DFT results

1. Np2K3O5F2 (#139): r2SCAN formation enthalpy -3.09 eV per atom
2. Eu2AmMoO6 (P-1): r2SCAN+U formation enthalpy -2.93 eV per atom
3. AlIr3Y3 (#63): r2SCAN formation enthalpy -0.96 eV per atom
4. CdPoI6 (#12): r2SCAN+rVV10 formation enthalpy -0.38 eV per atom